Q: What does CCSD(T)//ωB97X-D3(BJ) give for gaseous ZrBr2 (name: zirconium dibromide) (remark: not a one-electron transition, so may not be a spectrum's first strong band)?
A: The vertical ionization energy is 7.51 eV.

Task: estimate the r²SCAN result for vacancy-mediated migration of Ru in TiN (titanium mononitride) in Fm-3m (substituting for Ti, as a complex with a vacant Ti site) (remark: not checked against measurements).
Answer: solute-vacancy binding energy (positive if they attract) 0.29 eV

Task: estimate the transition-state theory on r²SCAN+rVV10 result for a single Ru adatom on W(110) (remark: this method missed its lab check on barriers).
Answer: rate per path of hopping in the easiest direction (25 °C) 0.0028 s⁻¹, rate per path of hopping in the easiest direction (100 °C) 2.6 s⁻¹, rate per path of hopping in the easiest direction (250 °C) 6500 s⁻¹ and rate per path of hopping in the easiest direction (400 °C) 490000 s⁻¹

Q: What does PBEsol + Boltzmann transport with a constant relaxation time give for TaSn2 in Fddd (r²SCAN geometry, a < b < c setting) (remark: the same calculation in r2SCAN missed its lab check on Hall coefficients for a constant mean free path)?
A: The ordinary weak-field Hall coefficient at 295 K (negative if electron-like) (field along a) is -5.65 ×10⁻¹⁰ m³/C, the ordinary weak-field Hall coefficient at 295 K (negative if electron-like) (field along b) is -3.88 ×10⁻¹⁰ m³/C, the ordinary weak-field Hall coefficient at 295 K (negative if electron-like) (field along c) is 1.67 ×10⁻¹⁰ m³/C and the ordinary weak-field Hall coefficient at 295 K (negative if electron-like) (averaged over directions) is -2.62 ×10⁻¹⁰ m³/C.